DFT results

With hybrid DFT (HSE06), we obtain for a (112̄0)-oriented Li₆AsSb surface (P6̄m2, no. 187) (t_film = 11.2 Å) a calculated direct gap E_g,dir of 1.328 eV.

Calculations on a (112̄0)-oriented YCuS₂ surface (P3m1, no. 156) (t_film = 7.7 Å) with MS1 yield an electron affinity χ of 2.54 eV.

Calculations on SrZr₂Pt₂ (I4/mmm, no. 139) with DFT (r2SCAN) yield a cell length a of 4.688 Å and a unit-cell parameter c of 10.83 Å.

With DFT (r2SCAN), we obtain for Y₃RhZn₂ (P4/mmm, no. 123) an average DOS within approximately ±0.4 eV of the Fermi level of 0.634 states/eV per atom.

With GW (G₀W₀@r2SCAN), we obtain for the point defect Vac_{Se}× (site 3 of 3) in Zn₄SSe₃ (P3m1, no. 156) (cell size N_atoms = 32) a calculated largest gap near E_F of 2.395 eV and a calculated energy gap between occupied and unoccupied states of 2.395 eV.

Calculations on MgAg₂Ga₅ (Pbam, no. 55) with GAM yield an average DOS within approximately ±0.4 eV of the Fermi level of 0.321 states/eV per atom.

Calculations on a neutral Pt vacancy in Li2PtF6 (P42/mnm) (36-atom cell) with r2SCAN+rVV10 (remark: doubtful: the cell, or its vacuum, may be too small for this result) yield a calculated largest gap near E_F of 1.628 eV.

With DFT (r2SCAN), we obtain for As substituting for Zn (site 2 of 3) in Zn2SiO4-V (Imma) (1 in 8) a substitution energy of 4.76 eV.

With r2SCAN+rVV10, we obtain for the point defect Ni_{Ir} in L10 NbIr (1 in every 16 substituted) a substitution energy of 0.86 eV.

Calculations on a (010)-oriented PdNiSn₄ surface (P2₁/c, no. 14) (t_film = 10.4 Å) with DFT (r2SCAN) yield a work function of 4.34 eV.

Calculations on a (110)-oriented La₄AgIn surface (P4/mmm, no. 123) (t_film = 5.5 Å) with r2SCAN+D3(BJ)-ATM yield a work function of 3.16 eV.

With DFT (PBEsol), we obtain for the point defect Ag_{Mo} in TiNbMo₂ (P4/mmm, no. 123) (1 in every 16 substituted) an average DOS within approximately ±0.4 eV of the Fermi level of 1.040 states/eV per atom.

Calculations on the (100) surface of SrS3 (Aea2) (13.5 Å film) with DFT (PBEsol) yield an ionisation energy of 4.44 eV.

With optB88-vdW, we obtain for a 2D slab of Mg₂Al₂S₂Se₃ (P3̄m1, no. 164) (2-layer) an electron affinity χ of 3.45 eV.

Calculations on a (001)-oriented LaSe₂ surface (P2₁/c, no. 14) (t_film = 4.2 Å) with DFT (LDA) yield an ionisation energy of 5.98 eV.

With HSE12, we obtain for Pd3PtP2Te6 (P-3m1) (remark: doubtful: it includes the strain energy of another functional's geometry) a mixing energy relative to Pd₂PTe₃ and Pt₂PTe₃ in the P3̄m1 structure of 5.412 meV/atom.

With DFT (r2SCAN), we obtain for Co₆Pd (R3̄m, no. 166) a formation energy from the elements of 0.04 eV per atom.

With r2SCAN+SOC, we obtain for a (101)-oriented NbW₅Mo₄ surface (P4/mmm, no. 123) (t_film = 12.4 Å) an average DOS within approximately ±0.2 eV of the Fermi level of 0.716 states/eV per atom.

Calculations on AgTeCl5F (I4mm) with PET-MAD-S 1.6 (machine-learned potential) yield a highest zone-center phonon frequency of the computed cell of 406.0 1/cm.

With hybrid DFT (HSE06), we obtain for a (112̄0)-oriented MgPb₂S₂Se surface (P3m1, no. 156) (t_film = 10.1 Å) a mean nearest-neighbor separation of 2.635 Å, a separation of the film's two opposite outermost atomic planes of 8.836 Å and a min. internuclear distance of 2.452 Å.

With DFT (PBEsol), we obtain for the point defect Ta_{W}× (site 1 of 2) in TaNb₃W₂C₃ (P3m1, no. 156) (cell size N_atoms = 36) an average DOS within approximately ±0.4 eV of the Fermi level of 0.391 states/eV per atom.

With DFT (r2SCAN), we obtain for the point defect Hᵢ× in MgCdZnSe₃ (P6₃mc, no. 186) (36-site supercell, all Δμ = 0 relative to the elemental phases) an E_form of 2.18 eV.

With DFT (r2SCAN), we obtain for a (010)-oriented RbNa₄I₅ surface (C2/m, no. 12) (t_film = 9.3 Å) an electron affinity χ of 1.81 eV.

Calculations on the point defect Bi_{Te} (next to 2 Pt and 1 Sn) in SnPtS₂Te₂ (Imm2, no. 44) (1 in every 8 substituted) with DFT (PBEsol) yield an average DOS within approximately ±0.4 eV of the Fermi level of 0.305 states/eV per atom.

Calculations on the (101) surface of Ag9Cu (P4/m) (10.1 Å film) with HSE12 yield a work function of 3.90 eV.

With r2SCAN+D3(BJ), we obtain for a 2D slab of RhBr₃ (C2/m, no. 12) (2-layer) (remark: doubtful) a m_e* of 3.25 m0.

With SG4, we obtain for MgAg₅Bi₂Se₈ (I4̄m2, no. 119) (large pair separation) an average DOS within approximately ±0.4 eV of the Fermi level of 0.528 states/eV per atom.

Calculations on rock-salt GaN (Fm3̄m, no. 225) with hybrid DFT (HSE06) yield a calculated largest gap near E_F of 1.944 eV and a calculated energy gap between occupied and unoccupied states of 1.944 eV. Experimentally, GaN (cubic) has a band gap of 3.28 eV (direct, extrapolated to 0 K).

Calculations on BaCu₂Si (Pmmn, no. 59) with PET-OMat-S (machine-learned potential) yield a softest optical mode frequency at q = 0 (negative if unstable) of -53.52 1/cm.

Calculations on Cu₂HfS₃ (P2₁/m, no. 11) with DFT (r2SCAN) yield a m_h* (harmonic average over directions) of 0.576 m0 and a 50th-percentile optical transition energy of 4.204 eV.

Calculations on the point defect N_{O} (site 6 of 6) in MnI₂O₆ (P2₁, no. 4) (8.33% N doping) with DFT (r2SCAN) (remark: not the ground state) yield a total magnetization of the cell of 9 Bohr magnetons and a maximum local spin moment of 4.456 Bohr magnetons.

With DFT (r2SCAN), we obtain for La₂AsTe (R3̄m, no. 166) a cell length a of 4.447 Å and a unit-cell parameter c of 22.39 Å.